Simulation summary

At the transition-state theory on ωB97M-V//r2SCAN+rVV10 level, the reaction CH3* + H* → CH4(g) (recombinative desorption) at two bonded surface atoms (Ga-CH3 and N-H) on otherwise clean GaN(10-10), strained by +1.5% in its plane (1.35 nm² cell) (remark: r2SCAN+rVV10 missed its lab check on barriers) shows a log10(k/s⁻¹) at 700 °C of 0.5, a log10(k/s⁻¹) at 900 °C of 2.7 and a log10(k/s⁻¹) at 1100 °C of 4.3. According to r²SCAN, tetragonal P42/nmc Hf₀.₅Zr₀.₅O₂ co-doped with Al on 6.25% of cation sites and H on 3.12% of anion sites (fully relaxed Hf₁₅Zr₁₅Al₂O₆₂H₂ supercell, one special quasi-random structure) (remark: the same calculation in r2SCAN+rVV10 missed its lab check; the tetragonal cell is distorted, and is tetragonal only on average; the cell is held, and may deform if free; linear only in small fields; functionals disagree widely) has a ⟨ε^S⟩, static relative permittivity of 29.7, a lowest principal static κ at fixed strain of 17.8, an intermediate principal static dielectric constant (strain-clamped) of 26.4 and a maximum principal value of the clamped static dielectric tensor (constant strain) of 44.8. According to r²SCAN, the niobium-fluorine pair (NbZr–FO) in monoclinic zirconia (#14) (global-minimum configuration found for each charge state) (remark: not checked against measurements) has a V_rel (q = +1, EF = VBM) of -2.3 Å^3 and a relaxation volume in charge state +1 with the Fermi level at the conduction band minimum of -2.2 Å^3. According to r²SCAN, ZnO (wurtzite), Ge content 4.17% of cation sites, compensating cation vacancies 4.17% of cation sites (stress-free, one Zn₄₄Ge₂O₄₈ SQS, most favourable unconstrained ferroelectric reversal path identified in a cell of 48 f.u.) (remark: not checked against measurements) has an energy barrier to polarisation reversal, ΔEb of 37.1 meV per formula unit.